We ran GGA-PBE on the HO-Si-O-Si(O)(O)-OH dimer structure at a strain of +0.5% and found that its destabilization energy from strain and crowding is -0.22 eV per dimer and its electron removal energy is 4.87 eV.
We ran GGA-PBE on a surface of H<sub>3</sub>C–Si–Si(O)–Br dimers strained by +1.5% and found that its destabilization energy from strain and crowding is 0.90 eV per dimer.
We ran GGA-PBE on the CH<sub>2</sub>-bridged dimer H<sub>3</sub>C–Si(O)(O)–CH<sub>2</sub>–Si–H with +0.5% applied strain and found that its destabilization energy from strain and crowding is 0.77 eV per dimer and its electron removal energy is 3.75 eV.
We ran GGA-PBE on the CH<sub>2</sub>-bridged silicon dimer terminated by HO (left) and NH<sub>2</sub> (right) at a strain of +1% and found that its destabilization energy from strain and crowding is 0.10 eV per dimer and its electron removal energy is 3.92 eV.
We ran GGA-PBE on H2P–Si(O)(O)–CH2–Si–F dimers at −1% strain and found that its destabilization energy from strain and crowding is 1.02 eV per dimer and its electron removal energy is 4.61 eV.
We ran GGA-PBE on the +1.5%-strained H–Si–CH<sub>2</sub>–Si(O)–OCH<sub>3</sub> dimer and found that its destabilization energy from strain and crowding is 0.88 eV per dimer and its electron removal energy is 3.58 eV.
We ran GGA-PBE on the +2% strained Si surface made up of F-Si-Si-Br dimers and found that its destabilization energy from strain and crowding is 0.15 eV per dimer and its electron removal energy is 5.71 eV.
We ran GGA-PBE on the HO-Si-O-Si(NH)-OH dimer structure at a strain of −1% and found that its destabilization energy from strain and crowding is 0.52 eV per dimer and its electron removal energy is 4.45 eV.
When the H–Si–Si(O)–OH surface dimer under +1.5% strain is calculated with GGA-PBE, the destabilization energy from strain and crowding is 0.67 eV per dimer and the electron removal energy is 5.08 eV.
We ran GGA-PBE on the dimerized H<sub>3</sub>CO–Si(O)(O)–Si–PH<sub>2</sub> surface strained by −0.5% and found that its destabilization energy from strain and crowding is 0.69 eV per dimer and its electron removal energy is 4.22 eV.
We ran GGA-PBE on the −1%-strained H–Si–CH<sub>2</sub>–Si(NH)(O)–OCH<sub>3</sub> dimer and found that its destabilization energy from strain and crowding is 1.43 eV per dimer and its electron removal energy is 3.05 eV.
We ran GGA-PBE on the dimerized HO–Si(O)–Si–CCH surface strained by −0.5% and found that its destabilization energy from strain and crowding is 0.83 eV per dimer and its electron removal energy is 4.55 eV.